Q: What does r2SCAN give for PbSc2O4 in Cmcm?
A: The calculated band gap is 2.74 eV.

Task: estimate the HSE06 result for CsCaMgCl5 in C2/c.
Answer: calculated band gap 6.67 eV